First-principles data

[r2SCAN meta-GGA] Sr2Pd3ZnSn4 [P-4m2, No. 115]: absorption cross section per particle volume (C_abs/V) for a small sphere immersed in water, 400 to 700 nm = 30 μm²/μm³, absorption cross section per particle volume (C_abs/V) for a small sphere immersed in water, 700 to 1350 nm = 5.8 μm²/μm³
[r2SCAN meta-GGA] ordered Sr0.5Ca0.5Pd [P4/mmm, No. 123]: absorption cross section per particle volume (C_abs/V) for a small sphere immersed in water, 400 to 700 nm = 34 μm²/μm³, absorption cross section per particle volume (C_abs/V) for a small sphere immersed in water, 700 to 1350 nm = 4.7 μm²/μm³